Computed values

HSE06+D3(BJ) gives V4IBr7 [P3m1] (remark: not the ground state) a largest spin moment on one atom of 2.696 μB. OFR2 gives Fe2SrO6 [P-31m] (fixed SrRu2O6 cell) a largest spin moment on one atom of 2.360 μB. HSE06 hybrid DFT gives FeCuC5N6O [I4mm] a largest spin moment on one atom of 0.797 μB. TASK predicts that Mn2SrBa2O8 [R-3m] has a largest spin moment on one atom of 1.880 μB. BEEF-vdW predicts that Cr2Sr3O6 [I4/mmm] has a largest spin moment on one atom of 2.685 μB. r2SCAN meta-GGA gives Sr2RuGaO6 [Fm-3m] (remark: not the ground state) a largest spin moment on one atom of 1.734 μB. TASK predicts that NiC2N2SeS [Cm] (ε = +3% along [010], all other strain components zero) has a largest spin moment on one atom of 1.480 μB. r2SCAN meta-GGA predicts that AlNi2AgO4 [I-42m] (+1.2% equibiaxial strain in (110)) has a largest spin moment on one atom of 1.630 μB, an energy relative to the unstrained cell of -44.92 meV/atom and a mean in-plane stress, positive in tension of -3.452 GPa. LDA (VWN) gives TbNaO2 [I41/amd] (+1% biaxial strain in (001), no Poisson relaxation) a largest spin moment on one atom of 5.885 μB. PBEsol+U gives Al4NbEr [F-43m] a largest spin moment on one atom of 3.000 μB. r2SCAN meta-GGA predicts that FrRhF6 [R-3] has a largest spin moment on one atom of 1.126 μB. DFT (PBEsol) predicts that MoYSi [P4/nmm] has a largest spin moment on one atom of 0.018 μB.